Calculated properties

Within DFT-r2SCAN, an O atom (bonded to 1 In, 1 Ga and 2 Zn; 3.13 Å from the defect) at an O vacancy (charge +2; the missing O was bonded to 3 In and 1 Zn; nearest metals In at 2.2 Å, In at 2.4 Å, In at 2.8 Å, In at 3.3 Å and Zn at 3.5 Å) in underdense amorphous InGaZnO4 of density 5.53 g/cm³ (remark: such values missed their lab check; a learned potential made the glass; includes a lasting rearrangement of the glass) is found to have a quadrupole coupling C_Q of ¹⁷O of 4.25 MHz and a field-gradient asymmetry η of 0.36.